otherwise H-saturated Si(001)-2×1 with in-plane strain ε∥ = +3.0%, reaction Cl* + H* → HCl(g) (recombinative desorption) with one atom from each of two neighbouring top atoms that aren't dimerised (SiH-Cl and SiH-H), lateral cell area of 2.51 nm² by transition-state theory on RPBE//r2SCAN+rVV10 (remark: r2SCAN+rVV10 missed its lab check on barriers; a lower path may exist) => decadic logarithm of the kinetic constant for passing over the barrier, k in s⁻¹, at 400 °C -2.3, decadic logarithm of the kinetic constant for passing over the barrier, k in s⁻¹, at 600 °C 1.2, decadic logarithm of the kinetic constant for passing over the barrier, k in s⁻¹, at 800 °C 3.4, decadic logarithm of the kinetic constant for passing over the barrier, k in s⁻¹, at 1000 °C 4.9
α-cristobalite SiO2(101) surface with a single-silanol density of 4.9 nm⁻², reaction O-SiMe2(NMe2)* + H2O + H2O → O-SiMe2(OH)* + HNMe2 + H2O (co-reactant's ligand exchange; following O-H* + SiMe2(NMe2)2 → O-SiMe2(NMe2)* + HNMe2; the grafted Si is bonded to one O of the surface), lateral cell area of 1.63 nm² by transition-state theory on HSE06-D3(BJ)//r2SCAN+rVV10 (remark: r2SCAN+rVV10 missed its lab check on barriers) => log k (base 10, s⁻¹) referenced to the adsorbed state, T = 100 °C 0.8, log k (base 10, s⁻¹) referenced to the adsorbed state, T = 200 °C 3.3, log k (base 10, s⁻¹) referenced to the adsorbed state, T = 300 °C 4.9, log k (base 10, s⁻¹) referenced to the adsorbed state, T = 400 °C 6.1